Compound & Symmetry & Case & experiment & Functional & Remark & Result \\
\hline
NbO & Pm-3m & ε$_{biax}$ = +1% in the (001) plane & - & LDA & - & DOS within ~0.2 eV of E$_F$ 0.389 states/eV per atom \\
BaPd$_2$P$_2$ & P4/mmm & - & - & PBEsol & doubtful & DOS within ~0.2 eV of E$_F$ 0.374 states/eV per atom \\
MnRhPdSn & F-43m & at p = 15 GPa & - & PBE & - & DOS within ~0.2 eV of E$_F$ 0.606 states/eV per atom; average band velocity magnitude at E$_F$ 4.833 10⁵ m/s; spin polarisation of the electronic states near the Fermi level -22.82 %; maximum atom-resolved spin moment 3.554 μB \\
TaP & P-6m2 & - & - & revPBE & - & DOS within ~0.2 eV of E$_F$ 0.150 states/eV per atom; average band velocity magnitude at E$_F$ 4.020 10⁵ m/s \\
CoN & F-43m & -3.6% uniaxial strain along [111], other dimensions held & - & LDA & - & DOS within ~0.2 eV of E$_F$ 0.664 states/eV per atom; average band velocity magnitude at E$_F$ 5.201 10⁵ m/s; strain energy E$_s$ 16.19 meV/atom; σ (uniaxial, tension positive) -15.20 GPa \\
HfNi$_2$Si$_2$ & I4/mmm & +2% strain along [001], no Poisson relaxation & - & RPBE & - & DOS within ~0.2 eV of E$_F$ 0.580 states/eV per atom; strain energy E$_s$ 4.905 meV/atom; σ (uniaxial, tension positive) 5.016 GPa \\
WMn$_2$Sn & Fm-3m & ε$_{biax}$ = +3.6% in the (001) plane & - & LDA & doubtful & DOS within ~0.2 eV of E$_F$ 0.432 states/eV per atom \\
SrHf$_5$ & P2/m & +2.25% axial strain in the [010] direction & - & rSCAN & - & DOS within ~0.2 eV of E$_F$ 1.144 states/eV per atom \\
HfZr$_4$C$_2$N$_3$ & R3m & at p = 8 GPa & - & PBE & - & DOS within ~0.2 eV of E$_F$ 0.234 states/eV per atom \\
Y$_2$AgO$_4$ & I4/mmm & at p = 16 GPa & - & r²SCAN & doubtful & DOS within ~0.2 eV of E$_F$ 0.068 states/eV per atom \\
Ta$_3$Ru$_2$ & P4/mmm & ε$_{biax}$ = -0.5% in the (100) plane & - & PBEsol & - & DOS within ~0.2 eV of E$_F$ 0.944 states/eV per atom; strain energy E$_s$ 0.019 meV/atom; mean in-plane stress σ$_∥$ (positive = tensile) 0.065 GPa \\
TiMo$_6$ & Fmmm & ε$_{biax}$ = -1.6% in the (010) plane & - & LDA & - & DOS within ~0.2 eV of E$_F$ 0.690 states/eV per atom \\
MnP-type FeAs & - & - & - & PBEsol & doubtful & DOS within ~0.2 eV of E$_F$ 0.339 states/eV per atom \\
η-Cu2In & P63/mmc & at 6 GPa & - & MS2 & - & DOS within ~0.2 eV of E$_F$ 0.170 states/eV per atom \\
In4O4TeSe & Cmmm & - & - & PBEsol+D3 & - & DOS within ~0.2 eV of E$_F$ 0.215 states/eV per atom \\
TiCoCuAl & Pmm2 & - & - & LDA & - & DOS within ~0.2 eV of E$_F$ 0.761 states/eV per atom; average band velocity magnitude at E$_F$ 3.126 10⁵ m/s \\
Fe$_6$ZnSi & P2/m & -0.8% axial strain in the [100] direction & - & PBE & - & DOS within ~0.2 eV of E$_F$ 0.633 states/eV per atom; spin polarisation of the electronic states near the Fermi level -2.54 %; maximum atom-resolved spin moment 2.473 μB; strain energy E$_s$ 0.747 meV/atom; σ (uniaxial, tension positive) -2.347 GPa \\
CuFeOTe & P3m1 & - & - & PBE & not the ground state & DOS within ~0.2 eV of E$_F$ 0.771 states/eV per atom; average band velocity magnitude at E$_F$ 2.671 10⁵ m/s; spin polarisation of the electronic states near the Fermi level -61.99 %; maximum atom-resolved spin moment 3.179 μB \\
Si5C4Ge & I-4m2 & +0.5% uniaxial strain along [001] & - & SCAN & - & DOS within ~0.2 eV of E$_F$ 0.142 states/eV per atom \\
RuRh & C2/m & - & - & PBE & - & DOS within ~0.2 eV of E$_F$ 1.184 states/eV per atom; average band velocity magnitude at E$_F$ 4.973 10⁵ m/s \\
MnSiF$_6$ & P4/mmm & at the lattice parameters of MgSiF$_6$ & - & LDA & - & DOS within ~0.2 eV of E$_F$ 0.097 states/eV per atom; spin polarisation of the electronic states near the Fermi level 32.53 %; maximum atom-resolved spin moment 4.429 μB \\
Fe$_4$N & P-43m & - & Fe4N (perovskite type, Pm-3m): ordered moment = 3 μB (for Fe, Fe(e) site) & r²SCAN & - & DOS within ~0.2 eV of E$_F$ 0.688 states/eV per atom; spin polarisation of the electronic states near the Fermi level -42.98 %; maximum atom-resolved spin moment 2.634 μB \\
AuBiS$_2$ & Amm2 & - & - & vdW-DF-C09 & - & DOS within ~0.2 eV of E$_F$ 0.217 states/eV per atom; average band velocity magnitude at E$_F$ 7.379 10⁵ m/s \\
Co6AgNi & P-6m2 & - & - & vdW-DF-C09 & - & DOS within ~0.2 eV of E$_F$ 0.846 states/eV per atom; spin polarisation of the electronic states near the Fermi level -64.66 %; maximum atom-resolved spin moment 1.653 μB \\